Computed values

1. tetragonal Ga₂AlNP₂ in I4̄m2, tetragonal, (001)-plane biaxial strain: -3.6%: HSE06 hybrid DFT calculated band gap 1.2 eV
2. hexagonal IrB₃ in P6̄m2, hexagonal: r2SCAN meta-GGA resistivity from phonons at 300 K (in the basal plane) 29.09 μΩ cm, resistivity from phonons at 300 K (along c) 8.850 μΩ cm, electron-phonon coupling constant λ 0.888, electrons' mean free path at 300 K 4.521 nm
3. Cu2CdSnSeSTe2 in Cm: r2SCAN meta-GGA volume 26 Å³ per atom
4. Y2Se3 in C2/m, -1.5% biaxial strain in the (001) plane: DFT (PBEsol) (remark: without LO-TO splitting) top optical phonon 228 cm⁻¹
5. MgHg2ZnS4 in R3m: DFT (PBEsol) lowest optical phonon at the zone centre (negative if imaginary) 22.14 cm⁻¹
6. monoclinic CsCu₂Cl₂I in P2₁/m, monoclinic: r2SCAN meta-GGA lowest optical phonon at the zone centre (negative if imaginary) 27.53 cm⁻¹, mean electronic relative permittivity 3.447, long-wavelength refractive index (mean over directions) 1.857
7. tetragonal TaIrRhAl in I4̄m2, tetragonal: DFT (PBEsol) lowest optical phonon at the zone centre (negative if imaginary) 123.8 cm⁻¹, resistivity from phonons at 300 K (in the basal plane) 53.19 μΩ cm, resistivity from phonons at 300 K (along c) 16.84 μΩ cm, electron-phonon coupling constant λ 0.292, electrons' mean free path at 300 K 8.382 nm
8. L12 Pt₃Pb: DFT-LDA lowest optical phonon at the zone centre (negative if imaginary) 85.34 cm⁻¹
9. tetragonal Ta₂Cu in I4/mcm, tetragonal: DFT (PBEsol) resistivity times mean free path, ρλ (in the basal plane) 14.45 10⁻¹⁶ Ω m², resistivity times mean free path, ρλ (along c) 13.11 10⁻¹⁶ Ω m², Poisson's ratio (Hill average) 0.304, longitudinal speed of sound in a polycrystal 4.790 km/s, transverse speed of sound in a polycrystal 2.543 km/s, elastic Debye temperature 338.7 K
10. orthorhombic TaMoRuPt in Pmmm, orthorhombic: HSE12s+SOC density of states within about 0.2 eV of the Fermi level 0.586 states/eV per atom, mean Fermi velocity 6.385 10⁵ m/s
11. tetragonal CaCu₄Zn₂ in I4/mmm, tetragonal, constrained to the CaAg₄Zn₂ lattice: r2SCAN meta-GGA mean distance to the nearest neighbour 2.653 Å, mean distance from the Cu site to its 11 nearest neighbours 2.911 Å
12. tetragonal MgIn₂Se₄ in P4̄2m, tetragonal: HSE06 hybrid DFT volume 29 Å³ per atom
13. K2CuIrH6 in P-3m1, +1% biaxial strain in the (0001) plane, other dimensions held: evGW0@PBEsol calculated band gap 3.7 eV
14. monoclinic BaSrLu₂Se₆ in Cm, monoclinic: HSE06 hybrid DFT calculated band gap 2.8 eV
15. trigonal TiWS₂Te₂ in P3m1, trigonal: r2SCAN+D3(BJ)-ATM density of states within about 0.2 eV of the Fermi level 0.277 states/eV per atom
16. tetragonal Mg₂CdHgSe₄ in I4̄, tetragonal: DFT (PBEsol) hole mass (harmonic mean over directions) 0.294 m_e, shear modulus (Hill average) 14.71 GPa, Young's modulus (Hill average) 40.12 GPa, highest zone-centre vibration of the computed cell 286.2 cm⁻¹, energy of mixing from MgHgSe2 and MgCdSe2 in the I-42d structure 0.450 meV/atom, Poisson's ratio (Hill average) 0.364